formula, space group, method, result
ZnIn2TeS3, P2/m, r2SCAN+rVV10, C44 14.5 GPa; C55 8.8 GPa; C66 29.3 GPa; C15 6.0 GPa; C25 -5.6 GPa; C35 -3.0 GPa
FrPdF3, Pm-3m, r²SCAN, calculated minimum direct band gap 2.09 eV; calculated SOC-corrected band gap 1.85 eV